DFT results

reaction MoO2(acac)2* → MoO2(acac)* + acac* on Mo(110) precovered with 4.6 H per nm², 1.75 nm² cell, acac: acetylacetonate; harmonic transition-state theory on RPBE//rev-vdW-DF2 (remark: the barrier may be too high, as the path starts above the reactants' lowest state; only an estimate, as no saddle converged; may be too fast, as any rise to the separated fragments isn't counted; further bonds break past the saddle); log10 of the reaction probability per collision from the gas (300 °C, if the layer doesn't block it) 0.0